DFT results

With DFT-PBEsol, we obtain for an isolated sheet of GeIn2Te4 a density of states within about 0.2 eV of the Fermi level of 0.236 states/eV per atom. Calculations on TlAgSr2O4 (P4/mmm) with AM05 yield a density of states within about 0.2 eV of the Fermi level of 0.039 states/eV per atom. With WC, we obtain for ZnSiSb2 (P4/mmm) (remark: doubtful) a density of states within about 0.2 eV of the Fermi level of 0.456 states/eV per atom. Calculations on CoPdNi2 (Pmm2) (-2.4% biaxial strain in the (010) plane) with DFT-PBEsol yield a density of states within about 0.2 eV of the Fermi level of 1.361 states/eV per atom, a mean Fermi velocity of 2.287 10⁵ m/s, a spin polarisation near the Fermi level of -77.89 %, a largest spin moment on one atom of 1.769 μB and a mean in-plane stress, positive in tension of -10.84 GPa. Calculations on Ga2NAs (P3m1) with LAK yield a density of states within about 0.2 eV of the Fermi level of 0.108 states/eV per atom. With DFT-PBEsol, we obtain for Pt7Sb (Fm-3m) (remark: doubtful) a density of states within about 0.2 eV of the Fermi level of 1.088 states/eV per atom. With DFT-PBE, we obtain for MoHfN2 (P-6m2) a density of states within about 0.2 eV of the Fermi level of 0.275 states/eV per atom, a mean Fermi velocity of 2.480 10⁵ m/s, a shear modulus (Hill average) of 180.5 GPa, a Young's modulus (Hill average) of 447.6 GPa, an elastic constant C11 of 511.8 GPa and an elastic constant C12 of 169.2 GPa. With DFT-PBE, we obtain for Ta2NbHf2C5 (Imm2) a density of states within about 0.2 eV of the Fermi level of 0.313 states/eV per atom. With MS2, we obtain for δ′-NbN (P63/mmc) (started as P63/mmc (form 2)) a density of states within about 0.2 eV of the Fermi level of 0.194 states/eV per atom and a mean Fermi velocity of 4.365 10⁵ m/s. Calculations on W2RuAl5 (P4/mmm) (+2.25% shear strain between [100] and [001]) with DFT (LDA) yield a density of states within about 0.2 eV of the Fermi level of 0.548 states/eV per atom and a shear stress of 2.327 GPa. Calculations on hexagonal WC (P-6m2) (on the lattice of WN) with DFT-r2SCAN yield a density of states within about 0.2 eV of the Fermi level of 0.118 states/eV per atom. Calculations on ordered Ta0.25Nb0.75C (Pmmm) (+3% uniaxial strain along [001]) with TPSS yield a density of states within about 0.2 eV of the Fermi level of 0.345 states/eV per atom.